Task: estimate the ωB97M-V//ωB97X-D3(BJ) result for the post-reactive complex for Rh(C₂H₅)Cl₂ + Zn(C₂H₅)₂ → Rh(C₂H₅)₂Cl + Zn(C₂H₅)Cl (ligand exchange, gas phase) (singlet) (remark: not checked against measurements; a ground state's spin is unsure).
Answer: enthalpy at 298 K relative to the separated reactants -247.8 kJ/mol